LAK on r2SCAN geometries run on antimony-doped R3m InGaZnO4 with a dopant concentration of 3.1×10²¹ cm⁻³ (25% of the indium sites), periodically doped crystal, Ga and Zn segregated by layer, neutral dopants, cell held at the pristine r2SCAN size and shape, no spin-orbit interaction (remark: not checked against measurements) finished: mean energy of the Sb p level in the conduction band (above the valence band edge) = 5.67 eV, bottom of the Sb p level in the conduction band (above the valence band edge) = 4.52 eV, top of the Sb p level in the conduction band (above the valence band edge) = 6.59 eV, filling of the Sb p level in the conduction band = 0.0 %, share on Sb of the Sb p level in the conduction band = 36 %
LAK on r2SCAN geometries run on InGaZnO4 (R3m) with Sb on 11.1% of the Ga sites (1.4×10²¹ cm⁻³), crystal with Ga and Zn in separate layers, periodic array of neutral dopants, at the undoped r2SCAN lattice, no spin-orbit coupling (remark: not checked against measurements) finished: mean energy of the Sb p level in the conduction band (above the valence band edge) = 4.84 eV, bottom of the Sb p level in the conduction band (above the valence band edge) = 4.59 eV, top of the Sb p level in the conduction band (above the valence band edge) = 5.41 eV, filling of the Sb p level in the conduction band = 0.0 %, share on Sb of the Sb p level in the conduction band = 34 %